HoN (space group Fm-3m) by r2SCAN meta-GGA => crystallographic density D_x 10.42 g/cm^3, formation energy ΔE_cp relative to the most competing phases -345 meV/atom [measured: density = 10.19 g/cm³ (X-ray density)]
Ga3Pr3Pt8 (space group C2/m) by r2SCAN meta-GGA => crystallographic density D_x 13.53 g/cm^3, formation energy ΔE_cp relative to the most competing phases 15 meV/atom, total DOS at the Fermi energy 0.35 per eV per atom
SnSb2Te4 (space group R-3m) by vdW-DF-cx => crystallographic density D_x 6.52 g/cm^3, formation energy ΔE_cp relative to the most competing phases 2 meV/atom, total DOS at the Fermi energy 0.00 per eV per atom [measured: density = 6.493 g/cm³ (trigonal, calculated from lattice parameters)]
La3Te4 (space group I-43d) by r2SCAN meta-GGA => crystallographic density D_x 6.72 g/cm^3, formation energy ΔE_cp relative to the most competing phases 16 meV/atom, atomisation energy per atom 4.84 eV atom⁻¹, total DOS at the Fermi energy 0.93 per eV per atom
ordered CdTe0.8Se0.2 (space group R3m) by r2SCAN+rVV10 => crystallographic density D_x 5.74 g/cm^3, formation energy ΔE_cp relative to the most competing phases 11 meV/atom, atomisation energy per atom 2.48 eV atom⁻¹
In2SnS (space group I-42d) by r2SCAN meta-GGA => crystallographic density D_x 5.11 g/cm^3, formation energy ΔE_cp relative to the most competing phases 65 meV/atom, atomisation energy per atom 3.04 eV atom⁻¹
Y3Ge7 (space group Cmmm) by r2SCAN meta-GGA => crystallographic density D_x 6.22 g/cm^3, formation energy ΔE_cp relative to the most competing phases 89 meV/atom, atomisation energy per atom 4.48 eV atom⁻¹, total DOS at the Fermi energy 0.29 per eV per atom
Na10CaSn12 (space group I-43m) by r2SCAN+rVV10 => crystallographic density D_x 4.06 g/cm^3, formation energy ΔE_cp relative to the most competing phases -8 meV/atom, atomisation energy per atom 2.73 eV atom⁻¹
trirutile O6Ta2V by r2SCAN+U => crystallographic density D_x 8.09 g/cm^3, formation energy ΔE_cp relative to the most competing phases -60 meV/atom
zinc-blende InP (space group F-43m) by r2SCAN meta-GGA => crystallographic density D_x 4.70 g/cm^3, formation energy ΔE_cp relative to the most competing phases -281 meV/atom, atomisation energy per atom 3.27 eV atom⁻¹ [measured: density = 4.81 g/cm³, cohesive energy = 155 kcal/mol (four-coordinate structure)]
FN3O2S (space group P212121) by r2SCAN+rVV10 => crystallographic density D_x 2.07 g/cm^3, formation energy ΔE_cp relative to the most competing phases 353 meV/atom, atomisation energy per atom 3.93 eV atom⁻¹
Au3Ba2Si (space group Fmmm) by r2SCAN+rVV10 => crystallographic density D_x 9.00 g/cm^3, formation energy ΔE_cp relative to the most competing phases 42 meV/atom, atomisation energy per atom 4.15 eV atom⁻¹, total DOS at the Fermi energy 0.47 per eV per atom
B20 FeGe by DFT (PBEsol) => crystallographic density D_x 8.79 g/cm^3, formation energy ΔE_cp relative to the most competing phases 13 meV/atom, total DOS at the Fermi energy 0.78 per eV per atom
Cl3InNa (space group P-31m) by r2SCAN+rVV10 => crystallographic density D_x 2.64 g/cm^3, formation energy ΔE_cp relative to the most competing phases 40 meV/atom, atomisation energy per atom 3.14 eV atom⁻¹
MgO6SiTe (space group P-31c) by r2SCAN meta-GGA => crystallographic density D_x 4.99 g/cm^3, formation energy ΔE_cp relative to the most competing phases 48 meV/atom, atomisation energy per atom 4.99 eV atom⁻¹
Ba8P5Br (space group I-4) by r2SCAN+rVV10 => crystallographic density D_x 4.73 g/cm^3, formation energy ΔE_cp relative to the most competing phases -32 meV/atom, atomisation energy per atom 4.10 eV atom⁻¹ [measured: Ba1.6PBr0.2 (alloy, anti-Th3P4 type, I-43d): density = 4.68 g/cm³]